cubic Mg3Cd (Fm-3m), in the unit cell of Mg3Nd; HSE06 hybrid DFT; calculated VBM–CBM gap 0.00 eV
ZnMg3S3Se (R3m); revM06; calculated VBM–CBM gap 4.88 eV
Sc2Ga3N5 (Imm2); r2SCAN0; calculated VBM–CBM gap 4.63 eV
tetragonal NaHgSbTe4 (I-4); HSE12s; calculated VBM–CBM gap 1.59 eV
trigonal PbSi4C4Sn (P3m1); r2SCAN meta-GGA; calculated VBM–CBM gap 0.00 eV
Sc3Al2AgSe8 (R3m); BEEF-vdW; calculated VBM–CBM gap 0.50 eV
hexagonal YHBr2 (P63/mmc), (0001) biaxial strain, ε = +2.4%; r2SCAN+D3(BJ); calculated VBM–CBM gap 3.94 eV
tetragonal Rb2TiCl4Br2 (I4/mmm), biaxially strained by +2.4% in the (001) plane, cell otherwise fixed; HSE06 hybrid DFT; calculated VBM–CBM gap 3.12 eV